Calculations on the (11-1) surface of NaGe2Br5 (C2) with r2SCAN+rVV10 yield a surface formation energy of 0.16 J/m².

Calculations on the (021) surface of MnSnO3 (Pnma) with r2SCAN+U yield a surface formation energy of 1.32 J/m².